crystal	system	method	remark	result
germanium (100) surface in the 2×1 reconstruction with one bromine atom at each end of every dimer	etch step (*Ge)2GeBr2 + HCl(g) → (*Ge)GeBr2Cl + *GeH (HCl breaking the Ge-Ge back bond; once the site has reacted with 1 Br2), periodic slab with a lateral area of 1.28 nm²	transition-state theory on RPBE//r2SCAN+rVV10	r2SCAN+rVV10 missed its lab check on barriers; includes the strain of a crowded layer; one ligand starts as a bridge to another atom; other bonds change too	log10 of the reaction rate per free site in s⁻¹ from the gas phase at 1 Torr and 25 °C -16.2; log10 of the reaction rate per free site in s⁻¹ from the gas phase at 1 Torr and 250 °C -7.9; log10 of the reaction rate per free site in s⁻¹ from the gas phase at 1 Torr and 600 °C -3.4
H-saturated Si(100)-2×1 (two H per dimer, one on each Si)	reaction Si-H* + BCl3 → Si-Cl* + BHCl2 (ligand's swap with surface hydrogen), periodic cell with a 1.18 nm² cross section	transition-state theory on rev-vdW-DF2//r2SCAN+rVV10	not checked against measurements	log10 of the reaction rate per free site (s⁻¹) from the gas phase at 1 Torr and 100 °C -3.1; log10 of the reaction rate per free site (s⁻¹) from the gas phase at 1 Torr and 200 °C -2.2; log10 of the reaction rate per free site (s⁻¹) from the gas phase at 1 Torr and 300 °C -1.6; log10 of the reaction rate per free site (s⁻¹) from the gas phase at 1 Torr and 400 °C -1.1; log10(k/s⁻¹) from the adsorbed state at 100 °C 4.2; log10(k/s⁻¹) from the adsorbed state at 200 °C 5.7
OH-terminated α-cristobalite SiO2(101) with 4.9 OH nm⁻² as single silanols	reaction O-WF3(OH)2* + H2O → O-WF2(OH)3* + HF (co-reactant's ligand exchange; following O-H* + WF6 → O-WF5* + HF and then O-WF5* + H2O → O-WF4(OH)* + HF and then O-WF4(OH)* + H2O → O-WF3(OH)2* + HF; the grafted W is bonded to one O of the surface), periodic cell with a 1.63 nm² cross section	transition-state theory on r2SCAN+rVV10	this method missed its lab check on barriers; a higher saddle may lie on the way; the products lie above the transition state	log10 of the reaction rate per free site (s⁻¹) from the gas phase at 1 Torr and 100 °C -1.9; log10 of the reaction rate per free site (s⁻¹) from the gas phase at 1 Torr and 200 °C -1.2; log10 of the reaction rate per free site (s⁻¹) from the gas phase at 1 Torr and 300 °C -0.8; log10 of the reaction rate per free site (s⁻¹) from the gas phase at 1 Torr and 400 °C -0.4; log10(k/s⁻¹) from the adsorbed state at 100 °C -1.6; log10(k/s⁻¹) from the adsorbed state at 200 °C 1.3
bare GaAs(111)A-(2×2)	reaction Ga(CH3)3(g) → Ga(CH3)2* + CH3* (dissociative adsorption; Ga(CH3)2 goes to the As atom and CH3 to the Ga atom) at two bonded surface atoms (bare Ga and bare As), 1.66 nm² slab cell	transition-state theory on ωB97M-V//r2SCAN+rVV10	r2SCAN+rVV10 missed its lab check on barriers	log10 of the reaction rate per free site in s⁻¹ from the gas at 1 Torr and 400 °C 2.5; log10 of the reaction rate per free site in s⁻¹ from the gas at 1 Torr and 550 °C 1.9; log10 of the reaction rate per free site in s⁻¹ from the gas at 1 Torr and 700 °C 1.5; log10(k/s⁻¹) from the adsorbed state at 400 °C 10.0; log10(k/s⁻¹) from the adsorbed state at 550 °C 10.2; log10(k/s⁻¹) from the adsorbed state at 700 °C 10.4
F-terminated α-Al2O3(0001) (15.3 F/nm²)	ligand transfer F* + AlCl2(CH3) → Cl* + AlFCl(CH3), which hands Cl to a top Al atom (originally bonded to 3 O and 3 F), lateral cell area of 1.37 nm²	transition-state theory on rev-vdW-DF2//r2SCAN+rVV10	r2SCAN+rVV10 missed its lab check on barriers; a surface atom is also pulled from its site; the products lie above the transition state	log10 of the reaction rate per free site (s⁻¹) from the gas at 1 Torr and 150 °C -13.8; log10 of the reaction rate per free site (s⁻¹) from the gas at 1 Torr and 250 °C -11.1; log10 of the reaction rate per free site (s⁻¹) from the gas at 1 Torr and 350 °C -9.2; log10(k/s⁻¹) from the adsorbed state at 150 °C -5.1; log10(k/s⁻¹) from the adsorbed state at 250 °C -1.8; log10(k/s⁻¹) from the adsorbed state at 350 °C 0.4
clean Au(111)	reaction H2 → H* + H* (dissociative adsorption), 1.16 nm² slab cell	transition-state theory on r2SCAN+rVV10	this method missed its lab check on barriers	log10 of the reaction rate per free site in s⁻¹ from the gas at 1 Torr and 100 °C -5.5; log10 of the reaction rate per free site in s⁻¹ from the gas at 1 Torr and 200 °C -3.4; log10 of the reaction rate per free site in s⁻¹ from the gas at 1 Torr and 300 °C -2.0; log10 of the reaction rate per free site in s⁻¹ from the gas at 1 Torr and 400 °C -1.1
clean Si(001)-2×1 capped by two atomic layers of Ge	reaction SiH3CH3(g) → SiH2CH3* + H* (dissociative adsorption) at the two atoms of one dimer (bare Ge and bare Ge), 2.36 nm² slab cell	transition-state theory on RPBE//r2SCAN+rVV10	r2SCAN+rVV10 missed its lab check on barriers; a lower path may exist	log10 of the reaction rate per free site in s⁻¹ from the gas at 1 Torr and 400 °C -4.9; log10 of the reaction rate per free site in s⁻¹ from the gas at 1 Torr and 600 °C -3.2; log10 of the reaction rate per free site in s⁻¹ from the gas at 1 Torr and 800 °C -2.1; log10 of the reaction rate per free site in s⁻¹ from the gas at 1 Torr and 1000 °C -1.3
clean (110) surface of InP	reaction H2Se(g) → SeH* + H* (dissociative adsorption; SeH goes to the In atom and H to the P atom) at two bonded surface atoms (bare In and bare P), 1.47 nm² slab cell	transition-state theory on HSE06-D3(BJ)//r2SCAN+rVV10	r2SCAN+rVV10 missed its lab check on barriers	log10 of the reaction rate per free site in s⁻¹ from the gas at 1 Torr and 400 °C 4.6; log10 of the reaction rate per free site in s⁻¹ from the gas at 1 Torr and 550 °C 4.2; log10 of the reaction rate per free site in s⁻¹ from the gas at 1 Torr and 700 °C 4.0; log10(k/s⁻¹) from the adsorbed state at 400 °C 7.8; log10(k/s⁻¹) from the adsorbed state at 550 °C 8.8; log10(k/s⁻¹) from the adsorbed state at 700 °C 9.5
bare r-TiO2(110) (r = rutile)	ligand transfer O* + COF2 → O-COF* + F*, which hands F to a top Ti atom (originally bonded to 5 O), lateral cell area of 1.15 nm²	transition-state theory on HSE06-D3(BJ)//r2SCAN+rVV10	not checked against measurements; sensitive to the slab's thickness	log10 of the reaction rate per free site (s⁻¹) from the gas at 1 Torr and 250 °C 1.0; log10 of the reaction rate per free site (s⁻¹) from the gas at 1 Torr and 350 °C 0.7; log10(k/s⁻¹) from the adsorbed state at 150 °C 1.0; log10(k/s⁻¹) from the adsorbed state at 250 °C 3.2; log10(k/s⁻¹) from the adsorbed state at 350 °C 4.7
β-ZrF4(-111) slab	ligand transfer F* + SiCl3(CH3) → Cl* + SiFCl2(CH3), which hands Cl to a top Zr atom (originally bonded to 6 F), lateral cell area of 1.80 nm²	transition-state theory on ωB97M-V//r2SCAN+rVV10	r2SCAN+rVV10 missed its lab check on barriers	log10 of the reaction rate per free site (s⁻¹) from the gas at 1 Torr and 150 °C -5.4; log10 of the reaction rate per free site (s⁻¹) from the gas at 1 Torr and 250 °C -4.4; log10 of the reaction rate per free site (s⁻¹) from the gas at 1 Torr and 350 °C -3.6; log10(k/s⁻¹) from the adsorbed state at 150 °C -0.6; log10(k/s⁻¹) from the adsorbed state at 250 °C 1.7; log10(k/s⁻¹) from the adsorbed state at 350 °C 3.3
β-Si3N4(10-10) with 4.5 NH2 and 4.5 NH per nm²	etch step (*N)Si(OH)3 + H2O(g) → *NH + Si(OH)4(g) (H2O breaking the last Si-N back bond; once the site has reacted with 2 H2O; the site also has a dative bond to *NH2), 1.32 nm² cell	transition-state theory on rev-vdW-DF2//r2SCAN+rVV10	r2SCAN+rVV10 missed its lab check on barriers; a barrierless path may exist; a higher saddle may lie on the way; a lower path may exist	log10 of the reaction rate per free site in s⁻¹ from the gas phase at 1 Torr and 250 °C -2.2; log10 of the reaction rate per free site in s⁻¹ from the gas phase at 1 Torr and 600 °C -0.4; log10(k/s⁻¹) for barrier crossing from the adsorbed state at 25 °C -5.9; log10(k/s⁻¹) for barrier crossing from the adsorbed state at 250 °C 1.9; log10(k/s⁻¹) for barrier crossing from the adsorbed state at 600 °C 6.0
Cl/Ge(001)-(2×1)	reaction Ge2H6(g) + Cl* → GeH3* + GeH3Cl(g) (exchange with a surface group; the two bonds swap partners) at a surface Sn atom next to Ge, 2.56 nm² slab cell	transition-state theory on r2SCAN+rVV10	not checked against measurements; other bonds change too	log10 of the reaction rate per free site in s⁻¹ from the gas at 1 Torr and 300 °C -9.3; log10 of the reaction rate per free site in s⁻¹ from the gas at 1 Torr and 400 °C -7.5; log10 of the reaction rate per free site in s⁻¹ from the gas at 1 Torr and 500 °C -6.1; log10(k/s⁻¹) from the adsorbed state at 300 °C -0.1; log10(k/s⁻¹) from the adsorbed state at 400 °C 2.0; log10(k/s⁻¹) from the adsorbed state at 500 °C 3.6
LaF3(0001)	ligand transfer F* + SiHCl(CH3)2 → H* + SiFCl(CH3)2, which hands H to a top La atom (originally bonded to 9 F), 1.33 nm² cell	transition-state theory on ωB97M-V//r2SCAN+rVV10	r2SCAN+rVV10 missed its lab check on barriers; a higher saddle may lie on the way; a lower path may exist; the barrier may be largely the molecule's release from another site; the products lie above the transition state; the saddle covers only a later part of the step	log10 of the reaction rate per free site (s⁻¹) from the gas at 1 Torr and 150 °C -6.1; log10 of the reaction rate per free site (s⁻¹) from the gas at 1 Torr and 250 °C -5.0; log10 of the reaction rate per free site (s⁻¹) from the gas at 1 Torr and 350 °C -4.2; log10(k/s⁻¹) from the adsorbed state at 150 °C -0.8; log10(k/s⁻¹) from the adsorbed state at 250 °C 1.6; log10(k/s⁻¹) from the adsorbed state at 350 °C 3.2
hydroxylated w-ZnO(10-10) (3.0 terminal OH, 3.0 bridging OH and 3.0 H2O per nm²)	reaction O-H* + Si2Cl6 → O-Si(SiCl3)Cl2* + HCl (first ligand exchange; SiCl3 = trichlorosilyl), 1.34 nm² slab cell	transition-state theory on HSE06-D3(BJ)//r2SCAN+rVV10	r2SCAN+rVV10 missed its lab check on barriers; a barrierless path may exist; a lower path may exist	log10 of the reaction rate per free site in s⁻¹ from the gas at 1 Torr and 200 °C 2.9; log10 of the reaction rate per free site in s⁻¹ from the gas at 1 Torr and 300 °C 2.5; log10 of the reaction rate per free site in s⁻¹ from the gas at 1 Torr and 400 °C 2.2